First-principles data

BiNbSe4 (Pnna) by PBEsol => volume per atom 25.5 Å3/atom
AgCo2Ti (P4/mmm) by AM05 => density of states N(E) averaged over approximately EF ± 0.2 eV 0.813 states/eV per atom, avg. Fermi velocity vF 1.978 10⁵ m/s, DOS spin polarization near EF -84.25 %, largest on-site spin moment 0.562 μ_B
Ba4AgAuO6 (Cmcm) by HSE06 => theoretical min. direct gap 3.101 eV
Ti2ZrSe5Te (P3m1) by r2SCAN+rVV10 => a-axis lattice constant 3.675 angstrom, c 18.66 angstrom, theoretical density 5.399 g/cm3, nearest-neighbor distance averaged over all atoms 2.624 angstrom, minimum first-shell coordination distance d_min of Se 2.535 angstrom, largest Se–ligand distance in the first coordination shell 2.673 angstrom
Al2GaIn3Sb6 (C222) by MS0 => harmonic mean of the directional hole effective masses 0.076 m_0
SrMgZnSi2 (P42/mmc) by PBEsol => volume per atom 20.3 Å3/atom
CdGa2Ir2 (P4/mbm) by SCAN (remark: doubtful: it includes the strain energy of another functional's geometry) => formation energy from the elements -0.28 eV per atom
Cu2O3S (P21/c) by SevenNet-0 (machine-learned potential) => frequency of the lowest Γ-point optical mode (negative values denote imaginary frequencies) 49.77 1/cm
N8Nb3Ta5 (Amm2) by HSE06 => theoretical E_gap 0.00 eV
Hf3O8Zr (Amm2), +3% biaxial strain in (001), no Poisson relaxation by PBEsol => elastic strain energy 35.78 meV atom⁻¹, average in-plane stress (σxx + σyy)/2 (tensile > 0) 16.33 GPa
MnZn2WO6 (P1), spins parallel by BLYP => total magnetic moment per atom 0.50 μ_B/atom
Li2O (I41/amd) by r2SCAN => theoretical density 1.830 g/cm3, nearest-neighbor distance averaged over all atoms 1.878 angstrom, a-axis lattice constant 6.271 angstrom, c 2.758 angstrom, average distance from the Li site to its 2 nearest neighbors 1.878 angstrom [experimental value: Li2O (Fm-3m): density 2013 kg/m³ (298 K)]